First-principles data

AlAu4Mg5 (P4/mmm); r²SCAN; permittivity at 633 nm (ε1): -31; permittivity at 633 nm (ε2): 14
Ca2Cu3Ga4 (Fmmm); r²SCAN; permittivity at 633 nm (ε1): -16; permittivity at 633 nm (ε2): 17
Hg2Tl7 (P-3m1); r²SCAN; permittivity at 633 nm (ε1): -21; permittivity at 633 nm (ε2): 16
YbMgPd (Pnma); r²SCAN; permittivity at 633 nm (ε1): -11; permittivity at 633 nm (ε2): 15
TbRh2Ge2 (I4/mmm); r²SCAN; permittivity at 633 nm (ε1): -0.53; permittivity at 633 nm (ε2): 16
CuLa3Mg3Pt2 (P-62m); r²SCAN; permittivity at 633 nm (ε1): -8.8; permittivity at 633 nm (ε2): 17
WMnAl2 (P4mm); r²SCAN; permittivity at 633 nm (ε1): 22; permittivity at 633 nm (ε2): 25
Cu3LaSr (Cmcm); r²SCAN; permittivity at 633 nm (ε1): -9.3; permittivity at 633 nm (ε2): 8.7
InPt9Zn2 (P4/mmm); r²SCAN; permittivity at 633 nm (ε1): 3.0; permittivity at 633 nm (ε2): 35
Ge2Mg2NiRh (Ibam); r²SCAN; permittivity at 633 nm (ε1): -1.1; permittivity at 633 nm (ε2): 13
Ca4InO5 (I4/m); r²SCAN; permittivity at 633 nm (ε1): 3.3; permittivity at 633 nm (ε2): 0.07
Mg4Pd2In3 (C2/m); r²SCAN; permittivity at 633 nm (ε1): -13; permittivity at 633 nm (ε2): 20
GaIr3Si4Y2 (P-4m2); r²SCAN; permittivity at 633 nm (ε1): -3.6; permittivity at 633 nm (ε2): 15
Sn2Sr (R-3m); r²SCAN; permittivity at 633 nm (ε1): 21; permittivity at 633 nm (ε2): 20
BaBiSr (F-43m); r2SCAN+rVV10; permittivity at 633 nm (ε1): 7.5; permittivity at 633 nm (ε2): 2.5
As3PY4 (Cmmm); r²SCAN; permittivity at 633 nm (ε1): 8.2; permittivity at 633 nm (ε2): 10
GeIr4Si3 (Pm); r²SCAN; permittivity at 633 nm (ε1): 10; permittivity at 633 nm (ε2): 8.1
Ir2RuY4 (R-3m); r²SCAN; permittivity at 633 nm (ε1): -3.3; permittivity at 633 nm (ε2): 13
rubidium hexabromoantimonate(IV) (Fm-3m); r2SCAN+rVV10; permittivity at 633 nm (ε1): 4.2; permittivity at 633 nm (ε2): 0.93
GeHfLa (I4/mmm); r²SCAN; permittivity at 633 nm (ε1): 4.5; permittivity at 633 nm (ε2): 17
Ag5AlPd6 (Cmmm); r²SCAN; permittivity at 633 nm (ε1): -9.0; permittivity at 633 nm (ε2): 17
CLa3O2 (Fddd); r²SCAN; permittivity at 633 nm (ε1): 1.9; permittivity at 633 nm (ε2): 4.4
Mg6AgSn (P-6m2); r²SCAN; permittivity at 633 nm (ε1): -27; permittivity at 633 nm (ε2): 28
AgPd6Zn (P4/mmm); r²SCAN; permittivity at 633 nm (ε1): -10; permittivity at 633 nm (ε2): 17
F3Zn (R-3c); r²SCAN; permittivity at 633 nm (ε1): -2.5; permittivity at 633 nm (ε2): 4.2
BLa2Pt5 (I4mm); r²SCAN; permittivity at 633 nm (ε1): 0.73; permittivity at 633 nm (ε2): 21
Mn2PtZn (F-43m); r²SCAN; permittivity at 633 nm (ε1): 0.86; permittivity at 633 nm (ε2): 14
Al2Pd2Y (I4/mmm); r²SCAN; permittivity at 633 nm (ε1): -13; permittivity at 633 nm (ε2): 7.4
Ca3Rh7Zn2 (R-3m); r²SCAN; permittivity at 633 nm (ε1): -14; permittivity at 633 nm (ε2): 24
BiCa2Ga3Pt4 (P-4m2); r²SCAN; permittivity at 633 nm (ε1): -11; permittivity at 633 nm (ε2): 20
Fe3Si (P63/mmc); r²SCAN; permittivity at 633 nm (ε1): 2.0; permittivity at 633 nm (ε2): 25
Ca2NiSn8 (P4/mmm); r²SCAN; permittivity at 633 nm (ε1): -24; permittivity at 633 nm (ε2): 23